Simulation summary

Task: estimate the rVV10 result for tetragonal Mg1 O4 Sn3 (I4mm) (remark: doubtful).
Answer: hole mass (harmonic mean over directions) 3.332 m_e